Cr3HfN2 (space group No. 99) | PET-OMat-S (machine-learned potential) | single-crystal elastic constant C44: 89.45 GPa | ν (Hill average): 0.266 | v_L (polycrystal): 6.415 km/s | polycrystalline shear wave velocity: 3.621 km/s | Debye temperature from elastic wave velocities: 538.5 K
Pb2MgSnTe4 (space group R3m) | PET-OMAD-S (machine-learned potential) | single-crystal elastic constant C44: 34.47 GPa | ν (Hill average): 0.282 | v_L (polycrystal): 3.128 km/s | polycrystalline shear wave velocity: 1.725 km/s | Debye temperature from elastic wave velocities: 182.3 K
Ag3Ni2Sc3 (space group No. 189) | SevenNet-l3i5 (machine-learned potential) | single-crystal elastic constant C44: 18.65 GPa | ν (Hill average): 0.377 | v_L (polycrystal): 4.459 km/s | polycrystalline shear wave velocity: 1.982 km/s | Debye temperature from elastic wave velocities: 255.6 K
TaHfAlO6 (space group No. 102) | MACE-MPA-0 (machine-learned potential) | single-crystal elastic constant C44: 113.7 GPa | ν (Hill average): 0.273 | v_L (polycrystal): 6.617 km/s | polycrystalline shear wave velocity: 3.697 km/s | Debye temperature from elastic wave velocities: 546.3 K
InCuPdHf (space group No. 216) | r2SCAN | single-crystal elastic constant C44: 78.35 GPa | ν (Hill average): 0.368 | v_L (polycrystal): 4.286 km/s | polycrystalline shear wave velocity: 1.958 km/s | Debye temperature from elastic wave velocities: 256.6 K
MnCrNb2 (space group No. 225) | r2SCAN | single-crystal elastic constant C44: 60.28 GPa | ν (Hill average): 0.329 | v_L (polycrystal): 6.328 km/s | polycrystalline shear wave velocity: 3.192 km/s | Debye temperature from elastic wave velocities: 437.7 K
CuTlSe (space group No. 129) | LDA | single-crystal elastic constant C44: 6.77 GPa | ν (Hill average): 0.399
InCaBr3 (space group No. 160), using the CaInCl3 cell parameters | PET-OMAD-S (machine-learned potential) | single-crystal elastic constant C44: 21.57 GPa | ν (Hill average): 0.401 | v_L (polycrystal): 3.273 km/s | polycrystalline shear wave velocity: 1.332 km/s | Debye temperature from elastic wave velocities: 143.3 K
wurtzite CdTe (space group P63mc) | PET-OMat-S+D3(BJ) (machine-learned potential) | single-crystal elastic constant C44: 10.32 GPa | ν (Hill average): 0.363 | v_L (polycrystal): 3.149 km/s | polycrystalline shear wave velocity: 1.459 km/s | Debye temperature from elastic wave velocities: 150.0 K; vs lab value: CdTe (F-43m): Poisson's ratio = 0.4; CdTe (cubic, F-43m): Debye temperature = 160 K; CdTe (zincblende, F-43m): longitudinal speed of sound = 3.4 km/s (300 K), transverse speed of sound = 1.7 km/s (300 K)